* otherwise H-covered Si(001)-2×1, band of the umbrella of GeH3 bonded to Sn (one mode per cell) at the reacting site after the step Ge2H6(g) → GeH3* + GeH3* (at the two atoms of one dimer (bare Si and bare Sn)), 2.4 nm² cell: DFT (PBEsol) (remark: not checked against measurements; the product may have lower forms) infrared intensity (per cell, field normal to the surface) 60 km/mol
* α-cristobalite SiO2(101) with 4.9 single silanols per nm², band of the antisymmetric N-C stretch of CH3 bonded to N (the higher in wavenumber of 2 such; 2 modes per cell) at the reacting site after the step O-H* + HfCp(NMe2)3 → O-Hf(NMe2)3* + CpH, 1.6 nm² cell: DFT (PBEsol) (remark: not checked against measurements; the product may have lower forms; rough, from few k-points) infrared intensity (per cell, summed over both in-plane directions) 64 km/mol
* pristine Ir(111), band of the skeletal bend at N bonded to two C and two Ir (mixed with the antisymmetric Ir-N stretch of N bonded to two C and two Ir; skeletal bend at Ir bonded to 9 Ir and N; the lower in wavenumber of 2 such; one mode per cell) at the reacting site after the step SiMe3* → SiMe2* + Me* (earlier: SiMe3(NMe2) dissociates at its bond to NMe2), 1.0 nm² surface cell: r²SCAN+rVV10 (remark: not checked against measurements; the product may have lower forms) infrared intensity (per cell, field normal to the surface) 0.0 km/mol
* Ru(0001)-(2×2)-O (hcp hollow, 1/4 ML), band of the antisymmetric deformation of CH3 bonded to three Ru (the higher in wavenumber of 2 such; one mode per cell) at the reacting site after the step AlMe3 → AlMe2* + Me*, 1.0 nm² surface cell: rev-vdW-DF2 (remark: not checked against measurements; the product may have lower forms) infrared intensity (per cell, field normal to the surface) 0.2 km/mol
* a-InGaZnO4 with 6.9 surface OH sites per nm², band of the O-H stretch of OH bonded to Ga and In (one mode per cell) at the reacting site before the step O-H* + ZnEt2 → O-ZnEt* + C2H6, 1.2 nm² surface cell: DFT (PBEsol) (remark: not checked against measurements; one small patch, and a learned potential made the glass; rough, from few k-points) infrared intensity (per cell, summed over both in-plane directions) 16 km/mol
* (0001)-oriented α-Al2O3 with a hydroxylated surface (15.3 bridging OH sites/nm²), band of the symmetric C-H stretch of CH3 bonded to C (one mode per cell) at the reacting site after the step O-H* + Si(nPr)Cl3 → O-Si(nPr)Cl2* + HCl, 1.4 nm² surface cell: DFT (PBEsol) (remark: not checked against measurements; the product may have lower forms) infrared intensity (per cell, field normal to the surface) 1.5 km/mol
* hydroxylated monoclinic HfO2(-111) slab carrying 2.3 bridging and 2.3 terminal OH groups per square nanometer, band of the Hf-O stretch of OH bonded to two Hf (one mode per cell) at the reacting site before the step O-H* + O-MoO2Cl* → (O)2MoO2* + HCl (earlier: MoO2Cl2 binds at O-H and loses Cl as HCl), 1.3 nm² surface cell: r²SCAN+rVV10 (remark: not checked against measurements; other bonds also changed, which the equation doesn't show; less sure, as it couples to atoms that were held) infrared intensity (per cell, field normal to the surface) 31 km/mol
* hydroxylated (001) face of monoclinic-phase ZrO2 with bridge-bonded OH at an areal density of 7.5 nm⁻², band of the O-H stretch of hydrogen-bonded OH bonded to two Zr (the lower in wavenumber of 2 such; one mode per cell) at the reacting site after the step O-H* + MoO2Cl2 → O-MoO2Cl* + HCl, 1.1 nm² surface cell: DFT (PBEsol) (remark: not checked against measurements; the product may have lower forms) infrared intensity (per cell, field normal to the surface) 1.5 km/mol
* β-Si3N4(10-10) (NH2: 4.5 nm⁻², NH: 4.5 nm⁻²), band of the wag of NH2 bonded to Hf and Si (mixed with the symmetric N-C stretch of CH3 bonded to N; one mode per cell) at the reacting site after the step N-H* + Hf(NMe2)4 → N-Hf(NMe2)3* + HNMe2, 1.3 nm² surface cell: rev-vdW-DF2 (remark: not checked against measurements; the product may have lower forms) infrared intensity (per cell, field normal to the surface) 86 km/mol
* AlN(0001) with Al on-top site coverages θ(OH) = 0.75 and θ(H2O) = 0.25, band of the Al-O stretch of OH2 bonded to Al (mixed with the motion of the slab's own bonds; 3 modes per cell), 1.0 nm² surface cell: rev-vdW-DF2 (remark: not checked against measurements; the slab has an unscreened polarization field) infrared intensity (per cell, field normal to the surface) 8.4 km/mol
* pristine Mo(110), band of the antisymmetric deformation of CH3 bonded to Mo and Si (mixed with the umbrella of CH3 bonded to Mo and Si; the lower in wavenumber of 2 such; one mode per cell) at the reacting site after the step SiMe3(NMe2) → SiMe3* + NMe2*, 1.1 nm² surface cell: rev-vdW-DF2 (remark: not checked against measurements; the product may have lower forms) infrared intensity (per cell, field normal to the surface) 0.2 km/mol
* pristine Rh(111), band of the torsion of CH3 bonded to two Rh (one mode per cell) at the reacting site after the step AlMe3 → AlMe2* + Me*, 1.0 nm² surface cell: rev-vdW-DF2 (remark: not checked against measurements; the product may have lower forms) infrared intensity (per cell, field normal to the surface) 0.0 km/mol